formula, space group, system, functional, remark, result, measured
NaCr2NbO6, "R3, No. 146", -, r2SCAN meta-GGA, -, total magnetic moment per atom 0.60 μB/atom, -
Mn3Fe3Co2, "P-4m2, No. 115", -, GGA-PBEsol, doubtful, enthalpy of formation 0.06 eV per atom, -
CdAlS2Cl, P2/m, -, HSE06@PBE, -, computed E_g 2.22 eV, -
baddeleyite TiO2, -, -, r2SCAN meta-GGA, -, enthalpy of formation -3.29 eV per atom, TiO2 (phase not stated): formation enthalpy -944.7 kJ/mol (298 K)
hcp Ru, "P63/mmc, No. 194", -, PET-OMAD-S (machine-learned potential), -, B_0 326 GPa, bulk modulus 327 GPa (hcp)
Ag5CuSn2, Pm, -1% uniaxial strain along [010], PET-OMat-S (machine-learned potential), -, volume per atom 18.7 Å^3/atom, -
Mg5Zn2O7, C2/m, +4.5% uniaxial strain along [010], r2SCAN meta-GGA, -, volume per atom 9.6 Å^3/atom, -
BaSr2Mn2O7, "I4/mmm, No. 139", -, PBE+U, -, "computed lowest unoccupied minus highest occupied band energy on the Brillouin-zone sampling grid (can exceed the band gap, 0 if smaller than 0.1 eV) 0.00 eV", -
Zr2GeSiO8, "P-4m2, No. 115", "(100) biaxial strain, ε = +3%", GGA-PBEsol, doubtful, orientationally averaged effective hole mass (harmonic average) 2.250 m₀, -
HfZrN, "Cmmm, No. 65", -, vdW-DF-cx, doubtful: it includes the strain energy of another functional's geometry, enthalpy of formation -1.52 eV per atom, -
ScInAlN3, Imm2, -, PET-OMat-S+D3(BJ) (machine-learned potential), -, enthalpy of formation -1.01 eV per atom, -
TiP, Fm-3m, started as C2/m, GGA-PBEsol, -, electronic DOS in a window of about ±0.4 eV centered on the Fermi energy 0.625 states/eV per atom, -
ScAlO3, "Cm, No. 8", uniaxial strain ∥ [100]: -2.4%, r2SCAN meta-GGA, -, strain energy E_s 2.945 meV atom⁻¹; uniaxial stress σ (positive in tension) -3.570 GPa, -
Fe3PtPd, "P4mm, No. 99", -, r2SCAN meta-GGA, -, total magnetic moment per atom 1.99 μB/atom, -
PbZrO3, Amm2, +1% uniaxial strain along [010], GGA-PBEsol, -, electron effective mass m* 0.33 m₀, -
FePt2Mn, "Pmmm, No. 47", -, LAK, -, total magnetic moment per atom 0.00 μB/atom, -
CuAl2, I4/mmm, +2.4% biaxial strain in the (001) plane, rev-vdW-DF2, -, electronic DOS in a window of about ±0.2 eV centered on the Fermi energy 0.371 states/eV per atom; mean carrier speed at the Fermi energy 10.97 10⁵ m/s, -
Cu2CdSnO4, "P-3m1, No. 164", "(0001) biaxial strain, ε = +3.6%", GGA-PBEsol, -, strain component in the direction normal to (0001) -2.638 %, -
RbSrCoO3, "Cmce, No. 64", -, r2SCAN meta-GGA, -, total magnetic moment per atom 0.00 μB/atom, -
In2Ga, "Fmmm, No. 69", Fmm2 configuration, LAK, -, electronic DOS in a window of about ±0.4 eV centered on the Fermi energy 0.400 states/eV per atom, -
WMoS3O, "P1, No. 1", -, CHGNet 0.3.0 (machine-learned potential), -, B_0 89 GPa, -
Au2InSb, P21/m, -, r2SCAN meta-GGA, -, enthalpy of formation -0.12 eV per atom, -
CdI2, -, "ultrathin sheet, under an in-plane biaxial strain of +3%", DFT-LDA, -, computed E_g 2.45 eV, -
PtNi5, "Pmmm, No. 47", uniaxial strain ∥ [001]: -3%, GGA-PBE, -, longest Pt–X distance (X = first-shell neighbor) 2.602 Å; mean strain normal to the load axis 0.992 %, -